Computed values

## SrIn5 [P6/mmm], (11-20) surface, 10.3 Å film
DFT-r2SCAN results
remark: doubtful
DOS near E<sub>F</sub> (about ±0.2 eV): 0.448 states/eV per atom

## chromium nitride Cr<sub>3</sub>N<sub>2</sub>, thin film exposing the (0001) face, thickness of about 7 Å, with substitution of the outermost N by C
BLYP results
DOS near E<sub>F</sub> (about ±0.2 eV): 1.044 states/eV per atom

## MgZr<sub>2</sub>In intermetallic [I4/mmm], (100) face, 10.9 Å slab
r2SCAN+SOC results
DOS near E<sub>F</sub> (about ±0.2 eV): 1.087 states/eV per atom

## nickel tin antimonide Ni<sub>2</sub>SnSb [Pbcm], (100) face, 7.9 Å slab
DFT-HSE06 results
DOS near E<sub>F</sub> (about ±0.2 eV): 0.527 states/eV per atom

## tantalum rhodium germanide TaRhGe [Pnma], (010) face, 3.8 Å slab
TASK results
DOS near E<sub>F</sub> (about ±0.2 eV): 0.754 states/eV per atom

## Sc2HfP2 [P4/mbm]
DFT-HSE06 results
DOS near E<sub>F</sub> (about ±0.2 eV): 0.607 states/eV per atom

## AgTlO2 [R-3m], (10-10) surface, 9.9 Å film
DFT-r2SCAN results
DOS near E<sub>F</sub> (about ±0.2 eV): 0.675 states/eV per atom

## indium sulfide In<sub>5</sub>S<sub>7</sub> [C2/m], (110) face, 3.6 Å slab
DFT-r2SCAN results
DOS near E<sub>F</sub> (about ±0.2 eV): 0.402 states/eV per atom

## Ba<sub>2</sub>SrZn intermetallic [P4mm]
DFT-PBEsol results
DOS near E<sub>F</sub> (about ±0.2 eV): 1.255 states/eV per atom
Fermi-surface average of v<sub>F</sub>: 3.064 10⁵ m/s

## Ti<sub>4</sub>RuAg intermetallic [P4/mmm], (110) face, 4.2 Å slab
mBEEF results
DOS near E<sub>F</sub> (about ±0.2 eV): 1.367 states/eV per atom

## tungsten molybdenum germanide WMoGe<sub>4</sub> [Cmmm]
DFT (LDA) results
DOS near E<sub>F</sub> (about ±0.2 eV): 0.274 states/eV per atom

## rubidium lanthanum osmium oxide Rb<sub>2</sub>LaOsO<sub>6</sub> [Fm-3m]
DFT-PBEsol results
DOS near E<sub>F</sub> (about ±0.2 eV): 0.421 states/eV per atom
Voigt–Reuss–Hill shear modulus: 54.42 GPa
VRH-averaged elastic modulus E: 141.4 GPa
C<sub>11</sub>: 235.5 GPa
C<sub>12</sub>: 58.48 GPa
C<sub>44</sub>: 38.87 GPa